Simulation summary

formula	symmetry	system	functional	remark	result
RuAl	Pm-3m	Ti-O pair (Ti on Al's site and interstitial O), CsCl type structure, 108-site supercell, 3.43 Å apart, sharing no host neighbours, O beside 2 Al and 2 Ru	PBEsol on rescaled r2SCAN geometries	not checked against measurements	pair binding energy (positive when binding is favorable) -0.058 eV
h-BN monolayer (free-standing) with a four-atom hole from one N and its three neighbours, 6 rim atoms swapped for O, plus one B atom	-	-	rev-vdW-DF2 on r2SCAN+rVV10 geometries	barely checked against measurements	binding energy E_b at the lowest-energy site (with respect to the isolated atom, positive for binding) 2.47 eV; ΔE vs a pristine-sheet adatom (deepest site) -1.81 eV